Calculations on the (10-10) surface plane of ordered Cs0.5K0.5NaTe in P-3m1 (18.5 Å thick film) with AM05 (remark: doubtful: it includes the strain energy of another functional's geometry) yield an E_surf of 0.47 J/m².
With HSE06, we obtain for the (11-20) surface of ZrNbRuC in P-6m2 (7.8 Å film) (remark: doubtful: it includes the strain energy of another functional's geometry) an E_surf of 2.23 J/m².
With HSE06, we obtain for the (0 0 1) surface plane of monoclinic wolframite-type copper tungstate (7.5 Å thick film) (remark: not the ground state) an E_surf of 0.80 J/m².
Calculations on the (1 0 1) surface plane of Sc2NiAl4Ge2 in I4/mmm (7.8 Å thick film) with PBEsol yield an E_surf of 1.44 J/m².
With PBEsol, we obtain for the (10-10) surface of Mg4NiAu2 in R-3m (6.4 Å film) an E_surf of 1.18 J/m².
With r2SCAN+SOC, we obtain for the (1 0 0) surface plane of BaPdP in I4_1md (4.4 Å thick film) an E_surf of 0.75 J/m².
Calculations on the (0 0 1) surface plane of layered perovskite distrontium ruthenate in I4/mmm (6.3 Å thick film) with LDA yield an E_surf of 0.90 J/m².
Calculations on the (11-20) surface plane of RbBrF2 in R-3m (6.8 Å thick film) with PET-MAD-S 1.6 (machine-learned potential) yield an E_surf of 0.19 J/m².
With PBEsol+D3(BJ), we obtain for the (1 0 0) surface plane of MgB2S4 in I4/m (13.5 Å thick film) (remark: doubtful: it includes the strain energy of another functional's geometry) an E_surf of 0.62 J/m².
Calculations on the (10-10) surface of Sc3RuRh2Ga3 in P-62m (6.3 Å film) with PET-OMat-S (machine-learned potential) yield an E_surf of 1.52 J/m².
With optB86b-vdW, we obtain for the (11-20) surface plane of Sr2AgO2Br in R-3m (8.0 Å thick film) (remark: doubtful: it includes the strain energy of another functional's geometry) an E_surf of 0.76 J/m².
With MACE-MPA-0+D3(BJ) (machine-learned potential), we obtain for the (0 1 0) surface plane of ordered InP0.5As0.5 in Pmc2_1 (7.3 Å thick film) an E_surf of 0.62 J/m².
Calculations on the (1 1 0) surface plane of ScPdCuSn in F-43m (9.1 Å thick film) with HSEsol (remark: doubtful: it includes the strain energy of another functional's geometry) yield an E_surf of 1.46 J/m².
Calculations on the (11-20) surface plane of RbCdIrCl6 in P312 (9.8 Å thick film) with MACE-MPA-0+D3(BJ) (machine-learned potential) yield an E_surf of 0.43 J/m².
Calculations on the (0 1 0) surface plane of KCNSe in P2_1/c (3.7 Å thick film) with PET-MAD-S 1.6 (machine-learned potential) yield an E_surf of 0.15 J/m².
With MACE-MPA-0 (machine-learned potential), we obtain for the (1 0 0) surface plane of YAgSe2 in P-42_1m (16.6 Å thick film) an E_surf of 0.45 J/m².